Computed values

With HSE06-D3(BJ)//r2SCAN+rVV10, we obtain for the reaction Ga(NH2)3* → Ga vacancy + Ga(NH2)3(g) at a top Ga atom (originally bonded to 3 F and 2 O) on fluorinated β-Ga2O3(010) with 11.6 F/nm² (surface unit cell of 1.37 nm²) (remark: not checked against measurements; a state may be metastable; the surface is metastable, as it has a lower form) a desorption energy of the etching product of 5.94 eV.
Calculations on the band of the antisymmetric deformation of CH3 bonded to O (2 modes per cell) at the reacting site after the step O-H* + SiMe3(OMe) → O-SiMe2(OMe)* + CH4 on α-cristobalite SiO2(101) slab bearing 4.9 single silanols (≡Si-OH) per square nanometer of surface (1.6 nm² supercell) with r2SCAN+rVV10 (remark: not checked against measurements; the product may have lower forms) yield an IR band intensity per simulation cell (electric field along the surface normal) of 1.4 km/mol.
With transition-state theory on rev-vdW-DF2//r2SCAN+rVV10, we obtain for the reaction N-H* + Ta(OEt)5 → N-Ta(OEt)4* + EtOH (first ligand exchange) on β-Si3N4(0001) (NH2: 6.0/nm², NH: 6.0/nm²) (1.50 nm² surface cell) (remark: r2SCAN+rVV10 missed its lab check on barriers; the products lie above the transition state) a decadic logarithm of the unimolecular rate constant (s⁻¹) for reaction of the adsorbed complex at 100 °C of 3.6, a decadic logarithm of the unimolecular rate constant (s⁻¹) for reaction of the adsorbed complex at 200 °C of 5.6, a decadic logarithm of the unimolecular rate constant (s⁻¹) for reaction of the adsorbed complex at 300 °C of 6.8 and a decadic logarithm of the unimolecular rate constant (s⁻¹) for reaction of the adsorbed complex at 400 °C of 7.7.
Calculations on clean MgO(100) with adsorbed XeF2 (coverage 0.71 per nm², reacted: split into Xe (unbound) and 2 × F (on Mg), 2 Xe-F bonds opened) with RPBE-D3//r2SCAN+rVV10 (remark: not checked against measurements; other products may be lower) yield a reactive adsorption energy from the gas (negative if exothermic) of -0.98 eV.
Calculations on a Si dangling bond (backed by three O) near the interface of SiO2 on Si0.75Ge0.25(001) strained to Si (3.6 Å into the amorphous SiO2 from interface 2, total charge 0, reaction: Si• + HF → Si-F + H) with RPBE (remark: one path at one site in one model; not checked against measurements) yield an E(separated products) − E(separated reactants) of -0.68 eV.
Calculations on gaseous AlMe2Et (name: ethyldimethylaluminium) with binary-encounter-Bethe (BEB) theory on G0W0 levels//ωB97X-D3(BJ) (remark: not checked against measurements) yield a total EI cross section (70 eV) of 16.2 Å², a total EI cross section (100 eV) of 15.5 Å², a total EI cross section (200 eV) of 11.9 Å², a total EI cross section (500 eV) of 6.76 Å² and a total EI cross section (1000 eV) of 4.05 Å².
With transition-state theory on r2SCAN+rVV10 with PBEsol's prefactor, we obtain for one Zr adatom at the A step of Ru(0001), the step with a square microfacet (remark: this method missed its lab check on barriers; the slab's magnetism may be an artefact) an interlayer mass-transport rate per path, hopping mechanism, downward, at 25 °C of 12 s⁻¹, an interlayer mass-transport rate per path, hopping mechanism, downward, at 100 °C of 2100 s⁻¹, an interlayer mass-transport rate per path, hopping mechanism, downward, at 250 °C of 800000 s⁻¹ and an interlayer mass-transport rate per path, hopping mechanism, downward, at 400 °C of 2.1e+07 s⁻¹.
Calculations on an O atom (bonded to 2 Ge at 1.74 to 1.78 Å with an angle of 140°; 3.7 Å from the defect's centre; 1.8 Å into the amorphous GeO2 from the interface) at a Ge dangling bond (backed by three Ge) (charge 0; spin moment 1 μB; 0.8 Å into the Ge from the interface) in a stack of GeO2-covered Ge(001) with HSE06 ΔSCF (remark: atoms' shifts narrowly missed their lab check; one small model of the interface; the mean of any spin-split line) yield an O 1s core-level shift (CLS) referenced to the same atom in the defect-free cell of -0.03 eV.
Calculations on an Al_Mg center in ordered Mg0.125Zn0.875Se [F-43m, cubic] (ordered phase of the alloy) with HSE (remark: this method missed its lab check) yield a highest stable charge state of 1 e and a minimum stable charge q_min of 0.00 e.
With LC-ωPBE-D3(BJ)/SMD//B3LYP-D4, we obtain for Si–Si bond rupture in aqueous medium with HF2⁻ as the etching species (silicon represented by the cluster SiF3–SiH2OH) (3 additional explicit H₂O, etchant at 1 mol L⁻¹, associative reaction path) (remark: this method missed its lab check) a Gibbs free energy of the reactant complex relative to the separated reactants at 25 °C of 10.7 kJ mol⁻¹, a ΔG of TS1 for Si-F bond formation at 25 °C with respect to the separate reactants of 13.1 kJ mol⁻¹, a free energy of intermediate 1 (adduct) at 25 °C with respect to the separated reactants of -22.1 kJ mol⁻¹, a ΔG(separated reactants → TS2) for Si–F bond formation with transfer of H at 25 °C of 3.3 kJ mol⁻¹, a ΔG(separated reactants → adduct Int2) at 25 °C of -5.1 kJ mol⁻¹ and a TS3 Gibbs energy relative to the reactant asymptote, Si-Si bond rupture, 25 °C of 55.5 kJ mol⁻¹.
With RPBE//r2SCAN+rVV10, we obtain for the reaction SiHCl2* → SiCl2* + H* (decomposition of an adsorbed fragment; the group's H moves to a surface Si atom that is three or more bonds from its site, and its Si atom bonds to a surface Si atom that is bonded to its site) at neighbouring atoms of two dimers in one row (Si-SiHCl2 and Si-H) on otherwise clean Si(001)-2×1 (2.36 nm² cell) (remark: r2SCAN+rVV10 missed its lab check on barriers; a lower path may exist; the reference surface isn't in its lowest form; the reference surface relaxed to a lower form) a ΔE‡ of 0.88 eV and an E_a,rev of 1.69 eV.
Calculations on a surface Ge atom (bonded to 2 Si and Ge, and to C of the adsorbate; 0.5 Å below the adsorbate-free surface's top heavy atom) beside intact adsorbed hexafluorobutadiene on clean Si0.5Ge0.5(100)-p(2×2) with buckled dimers (adsorbate coverage of 0.82 per nm²) with r2SCAN ΔSCF on r2SCAN+rVV10 geometries (remark: its lab check passed, but had no case like this; one random arrangement of the alloy; a 3p hole stands in for the 3d one) yield a Ge 3d5/2 binding energy (referenced to the vacuum level of the adsorbate-free surface, calibrated to one measured line) of 34.25 eV, a Ge 3d5/2 CLS relative to the substrate component of 0.33 eV, an initial-state contribution to the Ge 3d5/2 core-level shift relative to the substrate peak of 0.18 eV and a final-state (screening) contribution to the Ge 3d5/2 binding energy shift from the substrate line of 0.15 eV.
With LAK on r2SCAN geometries, we obtain for an O atom (bonded to 1 In and 3 Ga; 2.85 Å from the defect) at interstitial H (charge -1; as H on metal; nearest metals Ga at 1.7 Å, In at 1.8 Å, Ga at 2.3 Å, In at 2.8 Å and Ga at 3.6 Å) in amorphous In-Ga mixed oxide with a molar In-to-Ga ratio of 1:5 (remark: such values missed their lab check; a learned potential made the glass; usually not the lowest form at this charge; the sign means little, as η is near 1) a ¹⁷O quadrupolar coupling constant C_Q of -3.44 MHz.
With PBE0-D3(BJ)/SMD//B3LYP-D4, we obtain for the aqueous cleavage of the In-O bond of In(OH)2(H2O)-OSn(OH)3 (a cluster model of an oxide of In, Ga, Zn or Sn, such as IGZO or ITO) by H2O2 (keeping its O-O bond) (3 further explicit waters, etchant at 1 mol/L, a path on which the metal first binds the new group) (remark: this method missed its lab check; the change with temperature is unreliable; the metal has fewer neighbors than in many solids, so may react far more easily than its film; the metal may hold too few waters; ωB97M-V's barriers on metals are below measured ones; forms with a further bridge, which can be much lower, were left out) a log10 of the pseudo-first-order Eyring rate constant per bond in s⁻¹ at 80 °C and 1 mol/L etchant of 5.0.
With r²SCAN, we obtain for an O atom (bonded to 1 In and 2 Ga at 1.83 to 2.25 Å) in amorphous mixed oxide of indium, gallium and zinc in the atomic proportions 1:3:6 (non-defective cell, melt-quench realization 5) (remark: such values missed their lab check; a learned potential made the glass) a ¹⁷O quadrupolar coupling constant C_Q of 4.83 MHz and an asymmetry parameter of the nuclear quadrupole interaction of 0.44.
With r2SCAN+rVV10, we obtain for a surface Hf atom (bonded to 6 O, and to F of the adsorbate; 1.8 Å below the adsorbate-free surface's top heavy atom) beside intact adsorbed TiF4 on amorphous HfO2 with 6.7 OH groups/nm² (adsorbate coverage of 0.84 per nm²) (remark: one small patch, and a learned potential made the glass; partly dissociated, with a bond stretched by over 18%; a bond of the surface opens) a min. Hf-O bond distance of 2.02 Å, a longest Hf–O bond of 2.31 Å and an interatomic distance of the Hf-F bond (substrate to adsorbate) of 2.08 Å.